DFT results

Task: estimate the r2SCAN molecular dynamics result for one impact of a neutral 25 eV H atom on bare Cu(111) slab (incident along the normal, on a line that passes 0.71 Å from Cu at the top and 1.90 Å from Cu at the top, slab at 0 K) (remark: not checked against measurements; the slab is thin for this impact; one trajectory, not a mean; leaves out the loss to the electrons, which may be larger).
Answer: exit angle of the transmitted H (from the normal) 4 degrees and scattering angle of the transmitted H (from its incident direction) 4 degrees